We ran HSE06 on rhombohedral Cd2 S2 Te3 Zn3 (R3m) (at a pressure of 1 GPa) and found that its ΔV/V_0 is -1.878 %.
When δ-Pd2Al3 (P-3m1) (at 4.5 GPa) is calculated with r2SCAN, the ΔV/V_0 is -2.934 %.
We ran r2SCAN on InAl2P3 (P3m1) (at 1 GPa) and found that its ΔV/V_0 is -1.176 %.
When tetragonal As1 In2 N1 (P4/mmm) (at a pressure of 6 GPa) is calculated with r2SCAN, the ΔV/V_0 is -5.246 %.
When tetragonal Cd1 N2 Si1 (I-42d) (at a pressure of 10 GPa) is calculated with r2SCAN, the ΔV/V_0 is -4.624 %.
We ran r2SCAN on NiAs-type IrSn (at a pressure of 1.5 GPa) and found that its ΔV/V_0 is -0.863 %.
When trigonal Al1 In2 N3 (P-3m1) (at a pressure of 3 GPa) is calculated with r2SCAN, the ΔV/V_0 is -1.379 %.
When tetragonal Al1 B4 N5 (I-4m2) (at a pressure of 5 GPa) is calculated with r2SCAN, the ΔV/V_0 is -1.428 %.
We ran r²SCAN+D3(BJ) on rhombohedral C1 O2 (R-3c) (at a pressure of 2 GPa) (remark: doubtful) and found that its ΔV/V_0 is -12.49 %.
When ZrIn2Ga (I4/mmm) (at 1.5 GPa) is calculated with r2SCAN, the ΔV/V_0 is -1.551 %.
When rhombohedral P1 Si1 (R3m) (at a pressure of 4 GPa) is calculated with r²SCAN+D3(BJ), the ΔV/V_0 is -8.428 %.
We ran r2SCAN on tetragonal P2 Sn1 Zn1 (P-4m2) (at a pressure of 8 GPa) and found that its ΔV/V_0 is -8.461 %.
We ran r2SCAN on trigonal Ge6 Si1 Sn1 (P3m1) (at a pressure of 1 GPa) and found that its ΔV/V_0 is -1.405 %.
We ran PBEsol on orthorhombic Ga (Cmcm) (at a pressure of 9 GPa) and found that its ΔV/V_0 is -10.51 %.
We ran r2SCAN on tetragonal Au2 Hf1 Ti1 (P4mm) (at a pressure of 2.5 GPa) and found that its ΔV/V_0 is -1.569 %.
We ran HSE06+D3 on alpha-oxygen (O) (at a pressure of 6 GPa) and found that its ΔV/V_0 is -33.18 %.